Q: What does HSEsol give for CrB-type ScSi [Cmcm] (pressure: 5 GPa) (remark: without LO-TO splitting)?
A: The highest phonon wavenumber at q = 0 (without LO–TO splitting) is 436 cm^-1.